Task: estimate the HSE12 result for Au4Ti in I4/m (+3% uniaxial deformation along [110]).
Answer: density of states N(E) averaged over approximately EF ± 0.2 eV 0.215 states/eV per atom, energy difference ΔE with respect to the unstrained lattice 3.223 meV/atom and uniaxial normal stress (compression negative) 1.787 GPa

Q: What does r2SCAN give for Pt6TiZn in P4/mmm?
A: The density of states N(E) averaged over approximately EF ± 0.2 eV is 0.636 states/eV per atom.

Task: estimate the PBEsol result for Hf2ScN in P63/mmc (+3% biaxial strain in the (10-10) plane, other dimensions held).
Answer: density of states N(E) averaged over approximately EF ± 0.2 eV 1.116 states/eV per atom, energy difference ΔE with respect to the unstrained lattice 27.00 meV/atom and average in-plane stress (σxx + σyy)/2 (tensile > 0) 7.947 GPa

Q: What does PBEsol give for Ta4IrCu3 in Pmmm (+1.5% uniaxial strain along [010])?
A: The density of states N(E) averaged over approximately EF ± 0.2 eV is 0.728 states/eV per atom, the energy difference ΔE with respect to the unstrained lattice is 1.019 meV/atom and the uniaxial normal stress (compression negative) is 1.622 GPa.

Q: What does PBEsol give for AsAuCa in I41md?
A: The density of states N(E) averaged over approximately EF ± 0.2 eV is 0.330 states/eV per atom and the total energy with respect to the P-6m2 structure is 38.09 meV/atom.

Task: estimate the HSE06 result for Sc4AsS4 in C2/m (+4.5% uniaxial strain along [100]).
Answer: density of states N(E) averaged over approximately EF ± 0.2 eV 0.231 states/eV per atom

Task: estimate the SOGGA result for Se2Ti in R-3m (+2.4% biaxial strain parallel to (0001), zero out-of-plane strain) (remark: doubtful: the average over energy may be far from the value at the Fermi level itself, and can even change the other way).
Answer: density of states N(E) averaged over approximately EF ± 0.2 eV 0.307 states/eV per atom

Task: estimate the PBEsol result for FeHfNiSi2 in I-4m2.
Answer: density of states N(E) averaged over approximately EF ± 0.2 eV 0.583 states/eV per atom, GH 104.1 GPa, aggregate Young's modulus Y (VRH) 266.1 GPa, elastic stiffness coefficient c11 303.0 GPa, elastic stiffness coefficient c12 143.0 GPa and elastic stiffness coefficient c13 143.5 GPa

As measured, unstrained Fe2O3 (hematite, R-3c) has an ordered moment of 4.9 μB (for Fe, bulk).
Task: estimate the r2SCAN result for post-perovskite Fe2O3 (+1.2% equibiaxial strain in (010)).
Answer: density of states N(E) averaged over approximately EF ± 0.2 eV 0.208 states/eV per atom, degree of spin polarisation around EF 65.46 %, largest atomic spin magnetic moment 4.123 μ_B, energy difference ΔE with respect to the unstrained lattice 2.593 meV/atom and average in-plane stress (σxx + σyy)/2 (tensile > 0) 4.102 GPa

Q: What does r2SCAN give for YPt2B2C in I4/mmm (+2% uniaxial strain along [001], other dimensions held)?
A: The density of states N(E) averaged over approximately EF ± 0.2 eV is 0.350 states/eV per atom, the energy difference ΔE with respect to the unstrained lattice is 6.058 meV/atom and the uniaxial normal stress (compression negative) is 7.442 GPa.

Q: What does AM05 give for CY2 electride (shear strain of +1.8% between the [0001] and [11-20] directions)?
A: The density of states N(E) averaged over approximately EF ± 0.2 eV is 0.925 states/eV per atom, the average vF is 2.290 10⁵ m/s, the energy difference ΔE with respect to the unstrained lattice is 0.254 meV/atom and the shear component of the stress tensor is 0.217 GPa.

Q: What does HSE06 give for Ru3Ta in I4/mmm?
A: The density of states N(E) averaged over approximately EF ± 0.2 eV is 0.734 states/eV per atom and the average vF is 5.907 10⁵ m/s.

Task: estimate the LDA result for CoRhTaZn in I-4m2.
Answer: density of states N(E) averaged over approximately EF ± 0.2 eV 0.372 states/eV per atom and average vF 5.068 10⁵ m/s

Q: What does optPBE-vdW give for MnP-type PdGe in Pnma (at 2.5 GPa)?
A: The density of states N(E) averaged over approximately EF ± 0.2 eV is 0.262 states/eV per atom.

Task: estimate the BEEF-vdW result for Co4Ge2Ni in R-3m (-0.75% equibiaxial strain in (0001)).
Answer: density of states N(E) averaged over approximately EF ± 0.2 eV 0.934 states/eV per atom, degree of spin polarisation around EF -33.42 % and largest atomic spin magnetic moment 0.625 μ_B

Task: estimate the r2SCAN result for C5Ti2WZr2 in R3m (+2% strain along the [0001] axis, no transverse cell relaxation).
Answer: density of states N(E) averaged over approximately EF ± 0.2 eV 0.208 states/eV per atom, energy difference ΔE with respect to the unstrained lattice 6.951 meV/atom and uniaxial normal stress (compression negative) 9.847 GPa

Task: estimate the r2SCAN result for As2CeRu2 in I4/mmm.
Answer: density of states N(E) averaged over approximately EF ± 0.2 eV 1.461 states/eV per atom, degree of spin polarisation around EF 61.63 % and largest atomic spin magnetic moment 0.555 μ_B

Q: What does PBEsol give for CaHfN2 in I41/amd (in the unit cell of CaTiN2)?
A: The density of states N(E) averaged over approximately EF ± 0.2 eV is 0.025 states/eV per atom.

Task: estimate the LDA result for CoSn4 in Ccce (in the unit cell of AuSn4).
Answer: density of states N(E) averaged over approximately EF ± 0.2 eV 0.599 states/eV per atom

Task: estimate the HSE06 result for BiCdGaSe in R3m.
Answer: density of states N(E) averaged over approximately EF ± 0.2 eV 0.018 states/eV per atom

Task: estimate the r2SCAN result for As2N2NiSnTh2 in P-4m2.
Answer: density of states N(E) averaged over approximately EF ± 0.2 eV 0.151 states/eV per atom

Task: estimate the r2SCAN+rVV10 result for 1T-PtSe2 in P-3m1.
Answer: density of states N(E) averaged over approximately EF ± 0.2 eV 0.130 states/eV per atom

Task: estimate the PBEsol result for AgHfIr in Cmcm.
Answer: density of states N(E) averaged over approximately EF ± 0.2 eV 0.412 states/eV per atom, GH 57.57 GPa, aggregate Young's modulus Y (VRH) 156.5 GPa, VRH Poisson's ratio 0.359, isotropic aggregate VP 4.130 km/s and transverse elastic wave velocity in the polycrystal 1.937 km/s

Q: What does rMGGAC give for WSi in P213 (+3% uniaxial strain along [111])?
A: The density of states N(E) averaged over approximately EF ± 0.2 eV is 0.544 states/eV per atom.